{"formula": "triclinic Hf1 Te4 Ti1", "sg": "P-1", "xc": "r2SCAN", "electronic density of states near the Fermi level (within about 0.4 eV) [states/eV per atom]": 0.382}
{"formula": "tetragonal Ge3 Mo5", "sg": "I4/mcm", "case": "ε_[110] = -0.75%, uniaxial", "xc": "HSE06", "electronic density of states near the Fermi level (within about 0.4 eV) [states/eV per atom]": 0.497}
{"formula": "monoclinic Al1 Ga1 In1 Sb3", "sg": "Pm", "xc": "r2SCAN", "electronic density of states near the Fermi level (within about 0.4 eV) [states/eV per atom]": 0.436}
{"formula": "tetragonal Fe1 Ru2", "sg": "I4/mmm", "xc": "PBEsol", "electronic density of states near the Fermi level (within about 0.4 eV) [states/eV per atom]": 1.084, "largest local spin magnetic moment μ_spin [μB]": 1.877, "local orbital moment on the most magnetic species [μB]": 0.058}
{"formula": "monoclinic Al1 Cu4 In1 S6", "sg": "Cm", "case": "ε_[001] = -1%, uniaxial", "xc": "HLE17", "electronic density of states near the Fermi level (within about 0.4 eV) [states/eV per atom]": 0.563}
{"formula": "triclinic C10H12Cl2AgN4O2", "sg": "P-1", "case": "under 6 GPa", "xc": "HSE06+D3(BJ)", "remark": "doubtful: the average over energy may be far from the value at the Fermi level itself, and can even change the other way", "electronic density of states near the Fermi level (within about 0.4 eV) [states/eV per atom]": 0.073}
{"formula": "monoclinic Co2 Fe3 Mn6 Ni1", "sg": "Cc", "xc": "HSEsol", "electronic density of states near the Fermi level (within about 0.4 eV) [states/eV per atom]": 0.819}
{"formula": "monoclinic B1 In5 P6", "sg": "C2/m", "xc": "r2SCAN", "electronic density of states near the Fermi level (within about 0.4 eV) [states/eV per atom]": 0.288}